Computed values

Crystal  Space group  Case  Theory  Remark  Effective mass of electrons [m_0]
Y2MgZrO6  P21/c  -  PBEsol  doubtful  1.23
hexagonal yttrium oxysulfide  -  +1% biaxial strain in the (11-20) plane  LDA  -  0.67
monoclinic GeSiAs2O  Cc, no. 9  -3.6% biaxial strain in the (100) plane, other dimensions held  LDA  -  0.28
CdZnC4N4S4  I-4  -1.2% uniaxial strain along [001]  PBE  -  4.91